First-principles data

At the DFT (r2SCAN) level, Pb_{As} in CdPd₅As (P4/mmm, No. 123) (substituted fraction x = 1/4) (remark: doubtful) shows a substitution energy of 1.69 eV.